When Pb₂FeNbO₆ (P4/mmm) is calculated with LAK (remark: not the ground state), the density of states within about 0.2 eV of the Fermi level is 0.050 states/eV per atom, the spin polarisation near the Fermi level is -32.25 % and the largest spin moment on one atom is 4.187 μB. In experiments on PbFe0.5Nb0.5O3 (alloy, rhombohedral perovskite, R3), the ordered moment is 0.8 μB (polycrystal, for Fe, 77 K, neutron diffraction). We ran SevenNet-l3i5 (machine-learned potential) on ordered Ge₀.₂Si₀.₈ (R3m) (+1.5% uniaxial strain along [11-20]) and found that its energy relative to the unstrained cell is 1.746 meV/atom and its uniaxial stress, positive in tension is 1.775 GPa.